First-principles data

Within DFT-r2SCAN, Mn2Fe2Co3Ni9 [Pmm2, no. 25] is found to have an enthalpy of formation of -0.13 eV/atom.
Within DFT-r2SCAN, Au4Ag5In [C2/m] is found to have an enthalpy of formation of -0.10 eV/atom.
Fe substituting for Ge in α-GeTe [R3m] (3.7% Fe) was studied in DFT-HSE06, where its total spin moment per cell equals 4 μB and its max. atomic spin moment ms equals 3.548 μB.
Cs2TlTiBr6 [I4/mmm, no. 139] was studied in DFT-r2SCAN, where its max. atomic spin moment ms equals 0.899 μB.
Within MS-B86bl, Se substituting for S (next to 3 Co and 1 S) in Co3CuS8 [R-3] (1 in 16) is found to have an electronic DOS in a window of about ±0.4 eV centered on the Fermi energy of 0.550 states/eV per atom.
A neutral S vacancy in Mo2SSe2Te [P-6m2] (36-atom cell) was studied in DFT-r2SCAN (remark: doubtful: the moment doesn't fit the electron count, so bands are partly filled on this k-mesh), where its total spin moment per cell equals 2.125 μB and its max. atomic spin moment ms equals 0.492 μB.
ZrMoWO8 [Cc, no. 9] was studied in DFT (LDA) (remark: doubtful: it includes the strain energy of another functional's geometry), where its enthalpy of formation equals -2.78 eV/atom.
Within DFT-HSE06, Hf2Mo4CN5 [C2, no. 5] is found to have an electronic DOS in a window of about ±0.4 eV centered on the Fermi energy of 0.294 states/eV per atom.
Within MS0, a neutral hydrogen vacancy (VH) in NaLiSiH6 [P312, no. 149] (72 atoms/cell) is found to have a total spin moment per cell of 1 μB and a max. atomic spin moment ms of 0.105 μB.
Within HSE06+D3(BJ), GeSeTe [Pmm2, no. 25] is found to have a calculated E_gap of 0.00 eV.
The (110) surface of Ca4AuSnN2 [Amm2] (5.7 Å film) was studied in DFT-r2SCAN, where its ionization energy equals 2.70 eV.
A bismuth-for-tellurium substitution (BiTe) (next to 4 Cd) in Cd3Hg2Se2Te3 [Cm, no. 8] (sublattice concentration 1/9) was studied in DFT-r2SCAN, where its substitutional energy equals 2.05 eV.